Calculated properties

HISS gives O-deficient site (V_O) with added F close to the a-HfO2/a-SiO2 interface (2.7 Å into the a-HfO2 from interface 1) (remark: one site in one model; includes a wider rearrangement of the stack; not checked against measurements) a binding energy with respect to atomic F (positive = exothermic binding) at EF = EC of amorphous HfO2 of 7.28 eV.
DFT (r2SCAN) gives O-deficient site (V_O) with added F close to the a-La2O3/a-HfO2 interface (0.5 Å into the a-HfO2 from interface 1) (remark: one site in one model; a lower structure may be missing; not checked against measurements) a F binding energy with EF at the valence band edge of a-La2O3 (free-atom reference, positive = bound) of 4.17 eV and an energy released on binding a free F atom, with the Fermi level at mid-gap of amorphous La2O3 of 6.04 eV.